Calculated properties

## amorphous HfO2 with a surface F density of 6.7 nm⁻², reaction [C6H7N]* + HfCl4 → [C6H7N]·HfCl4 at a full inhibitor layer of aniline (bound by aniline → aniline*; 3.3 per nm²), less one molecule per cell,, 1.19 nm² cell
rev-vdW-DF2//r2SCAN+rVV10 results
remark: not checked against measurements; one patch of a glass that a learned potential made; the slab has a lower form
saddle-point energy relative to the isolated reactants: -0.09 eV
surface reaction barrier starting from the adsorbed state: 0.93 eV
E(adsorbed products) − E(separated reactants): -0.51 eV
ΔE_rxn (separated reactants → separated products): 0.54 eV

## clean W(110) surface, reaction [C2H5O]* + Mo(cht)(CO)3 → [C2H5O]Mo(cht)(CO)2* + CO (Mo(cht)(CO)3 = tricarbonyl(cycloheptatriene)molybdenum) at a full inhibitor layer of ethanol (bound by EtOH → C2H5O* + ½ H2; 6.7 per nm²), less one molecule per cell,, 1.48 nm² cell
r2SCAN+rVV10 results
remark: not checked against measurements; from a constrained structure, not a true saddle; other bonds change too; the reference layer relaxed to a lower form; the top is only an upper limit; the top may be a constrained point on the way into the layer
saddle-point energy relative to the isolated reactants: 1.12 eV